Computed values

Q: What does rVV10 give for a two-dimensional crystal of r-BN [R3m] (2 layers) (remark: doubtful)?
A: The EA is 1.49 eV.
In experiments on BN (cubic, F-43m), the electron affinity is -0.3 eV.

Q: What does PBE give for the (10-10) surface of SiGe [R-3m] (5.7 Å film, hydrogen-capped)?
A: The EA is 3.35 eV.

Task: estimate the LDA result for a two-dimensional crystal of SnPtS2Se2 [Pm] (2 layers) (remark: doubtful).
Answer: EA 4.75 eV

Q: What does HSE06@PBE give for the (11-20) face of ordered PbS0.5Se0.5 [R-3m] (8.6 Å film)?
A: The EA is 3.27 eV.

Task: estimate the PBE result for the (100) face of ordered Sr0.5Ca0.5H2 [Pmn21] (9.3 Å film).
Answer: EA 1.15 eV

Task: estimate the HSEsol result for a neutral selenium-site vacancy (site 2 of 5) in a sheet of Sn3SSe5 (27-atom cell) (remark: doubtful).
Answer: EA 4.69 eV

Q: What does PBEsol give for a (101)-cut slab of GeO2 (about 7 Å thick, with S for the outermost O)?
A: The EA is 5.09 eV.

Q: What does HSE06@PBE give for the (11-20) face of MgCdZnTe3 [P3m1] (6.8 Å film)?
A: The EA is 3.35 eV.